Calculated properties

DFT (r2SCAN) gives monoclinic Mg2Ni7 (No. 12) a formation energy per atom of -0.06 eV per atom.
r²SCAN+rVV10 gives monoclinic At4Ba4Pb (No. 12) a formation energy per atom of -1.46 eV per atom.
DFT (r2SCAN) predicts that Sr2NiRhZn6 (Fm-3m) has a formation energy per atom of -0.28 eV per atom.
DFT (r2SCAN) gives orthorhombic CrNiSi (No. 62) a formation energy per atom of -0.42 eV per atom.